DFT results

N12 predicts that $\mathrm{V_{La}}^{×}$ (3-fold site) in La$_5$Ir$_2$Sn (Fmmm) (32-atom supercell) has a density of electronic states g(E) within roughly 0.4 eV on either side of the Fermi level of 1.058 states/eV per atom. r2SCAN predicts that PtPdNi$_2$SiGe$_3$ (Pm) has a density of electronic states g(E) within roughly 0.4 eV on either side of the Fermi level of 0.303 states/eV per atom and a ΔE$_{mix}$ vs. Pm PtPdNi$_2$Ge$_4$ and Pm PtPdNi$_2$Si$_4$ of 6.672 meV/atom. r2SCAN predicts that Sr6PtNi (P-31c) has a density of electronic states g(E) within roughly 0.4 eV on either side of the Fermi level of 0.636 states/eV per atom. HSE06 gives $\mathrm{Ga_{Ge}}$ (next to 1 Ge, 3 Hf and 5 Mo) in Hf$_2$Mo$_3$Ge$_4$ (P2$_1$/c) (sublattice concentration 1/16) a density of electronic states g(E) within roughly 0.4 eV on either side of the Fermi level of 0.474 states/eV per atom.